DFT results

We ran r2SCAN+rVV10 on the reaction Si-CH3 + H2O → Si-OH + CH4 of one molecule with one Si-CH3 bond in OSG network (SiCOH) of composition Si27C18O45H54 with 1.5 silicon atoms per CH3 group (at one 1.84 Å bond picked as typical, with the attacked Si bonded to 3 O and 1 C, and the leaving C to 3 H and 1 Si at angles of 109°, 110° and 113° to the bond, at the transition state) (remark: the glass is a bond-switching model) and found that its imaginary frequency (rest of the glass fixed) is 1125 cm⁻¹, its distance of the departing carbon atom from the attacked silicon atom is 2.23 Å, its Si–O_mol distance at the attacked Si is 1.82 Å, its d(O_molecule–H_transferred) is 1.13 Å and its d(C_leaving–H_transferred) is 1.46 Å. When the reaction Si-C + HF → Si-F + H-C of one molecule with one Si-C bond in a-SiC:H (42 at.% H, Si40C44H60) (at one 1.95 Å bond picked as typical, with the attacked Si bonded to 1 H and 3 C, and the leaving C to 4 Si at angles of 108°, 109° and 110° to the bond, at the transition state) is calculated with r2SCAN+rVV10 (remark: the glass is a bond-switching model; the highest of 2 saddles; a higher saddle may lie on the way), the imaginary frequency (rest of the glass fixed) is 326 cm⁻¹, the distance of the departing carbon atom from the attacked silicon atom is 1.96 Å, the Si–F_mol distance at the attacked Si is 2.70 Å, the d(F_molecule–H_transferred) is 1.21 Å and the d(C_leaving–H_transferred) is 1.24 Å. When the reaction Si-CH3 + CH3OH → Si-OCH3 + CH4 of one molecule with one Si-CH3 bond in amorphous Si36N22C28H54 (SiCN:H, [H] = 39 at.%) (at one 1.86 Å bond picked for a low transition state, with the attacked Si bonded to 2 N and 2 C, and the leaving C to 3 H and 1 Si at angles of 110°, 111° and 112° to the bond, at the transition state) is calculated with r2SCAN+rVV10 (remark: the glass is a bond-switching model), the imaginary frequency (rest of the glass fixed) is 896 cm⁻¹, the distance of the departing carbon atom from the attacked silicon atom is 2.18 Å, the Si–O_mol distance at the attacked Si is 1.85 Å, the d(O_molecule–H_transferred) is 1.11 Å and the d(C_leaving–H_transferred) is 1.51 Å.